{"compound": "Cd1 Hg2 S4 Zn1", "space_group": "I-4", "system": "carriers: both", "method": "HSE06", "min[E_VB1(k) − E_VB2(k)] for the top two valence bands near the VBM (HSE06) [eV]": 0.00}